When substitutional Mo on the Ge site in Ni2Ge (P63/mmc, no. 194) (dopant: Mo, 16.7%) is calculated with r2SCAN+rVV10, the density of states within about 0.4 eV of the Fermi level is 0.602 states/eV per atom.

We ran HSE06 on substitutional I on the Cl site in Sr2HFCl2 (P-4m2, no. 115) (substituted fraction x = 1/16) and found that its calculated widest gap near the Fermi level is 5.440 eV and its calculated gap between filled and empty levels is 5.440 eV.

We ran HSE06+D3 on a sheet of MgI2 (R-3m) (2 layers) and found that its cleavage energy is 0.14 J/m2.

When a neutral Fe vacancy (next to 8 Fe) in Fe5GaGe2 (I4/mmm) (32-atom cell) is calculated with r2SCAN, the density of states within about 0.4 eV of the Fermi level is 0.796 states/eV per atom, the spin polarisation near the Fermi level is -55.63 %, the net spin moment of the cell is 41.02 μB and the largest spin moment on one atom is 2.687 μB.

When a neutral Y-on-Mg antisite (site 1 of 2) in Mg2Y3 (P4/mmm) (40-atom cell) is calculated with HSE06, the density of states within about 0.4 eV of the Fermi level is 0.991 states/eV per atom.

We ran r2SCAN-L on Sc3CoGa3Sn2 (P-62m) (remark: doubtful: it includes the strain energy of another functional's geometry) and found that its formation energy is -0.51 eV/atom.

When Bi4S5Se (C2/m) is calculated with SCAN (remark: doubtful), the hole mass (harmonic mean over directions) is 0.927 m_e.

When Nb3WPt2Al6 (R3m, no. 160) is calculated with vdW-DF3-opt2, the density of states within about 0.4 eV of the Fermi level is 0.409 states/eV per atom and the energy of mixing from W2PtAl3 and Nb2PtAl3 in the R-3m structure is -17.08 meV/atom.

We ran LDA on substitutional S on the As site (site 3 of 4) in ordered In1.5Al1.5NAs2 (P3m1, no. 156) (substituted fraction x = 1/12) and found that its density of states within about 0.4 eV of the Fermi level is 0.093 states/eV per atom.

We ran HSE06 on a neutral C-on-N antisite defect (site 1 of 3) in Nb5MoC3N3 (P3m1, no. 156) (48 atoms/cell) and found that its density of states within about 0.4 eV of the Fermi level is 0.306 states/eV per atom.

When Mn2CuCoSe4 (P-42m) is calculated with PBEsol (remark: doubtful), the volume is 21.1 Å³/atom.

When CsKNaUCl6 (F-43m, no. 216) is calculated with r2SCAN, the formation energy is -2.23 eV/atom.

When full-Heusler TiRu2Si(110) surface (18.9 Å thick film) is calculated with PBEsol, the surface energy is 2.76 J/m2.

We ran MS-B86bl on a neutral Ag-on-Y antisite (site 2 of 2) in Y3Pd12Ag (P4/mmm) (32-atom cell) and found that its density of states within about 0.4 eV of the Fermi level is 0.778 states/eV per atom.

We ran vdW-DF-cx on Ba2MnAs2O8 (P-1, no. 2) and found that its largest spin moment on one atom is 4.509 μB.

We ran PET-MAD-S 1.6 (machine-learned potential) on MgLu2B6 (P6/mmm, no. 191) and found that its formation energy is -0.59 eV/atom.

We ran PBEsol on CuHfP2(100) surface (P4/nmm, no. 129) (10.6 Å thick film) and found that its surface energy is 1.54 J/m2.

We ran r2SCAN on substitutional Ni on the Cu site (site 1 of 5) in AuCu5Sn3Bi3 (P3m1, no. 156) (substituted fraction x = 1/15) and found that its lattice constant a is 4.285 Å, its lattice constant c is 15.57 Å, its mean distance from the doped site to its 8 nearest neighbours is 2.663 Å and its change in volume per atom is -0.516 %.

We ran PBEsol+DMFT on Y2FeC2(001) surface (C2/m, no. 12) (11.3 Å thick film) and found that its largest lasting moment of a d shell in the paramagnet is 0.721 μB, its largest instantaneous moment of a d shell is 1.859 μB and its mass enhancement of the quasiparticles is 1.571.

We ran HSE06 on substitutional Cu on the Ni site in HfCoNi4 (F-43m, no. 216) (substituted fraction x = 1/16) and found that its density of states within about 0.4 eV of the Fermi level is 0.387 states/eV per atom, its spin polarisation near the Fermi level is -20.88 %, its net spin moment of the cell is 11.59 μB and its largest spin moment on one atom is 1.919 μB.

We ran HSE06 on the (110) surface of CuBi3O6 (P2/m) (12.6 Å film) and found that its surface energy is 0.32 J/m2.

We ran PBEsol on Y3AsP2O12 (C222, no. 21) and found that its mean electron effective mass is 0.82 m_e.

When a neutral vacant Sb site (4-fold site) in BaPt2Sb2 (C2/m, no. 12) (40 atoms/cell) is calculated with r2SCAN, the density of states within about 0.4 eV of the Fermi level is 0.459 states/eV per atom.

When a free-standing 2D crystal of rhombohedral CrCl3 (R-3, no. 148) (thickness 1 layer) is calculated with rev-vdW-DF2+SOC, the largest spin moment on one atom is 2.843 μB and the largest orbital moment on one atom, in size is 0.021 μB.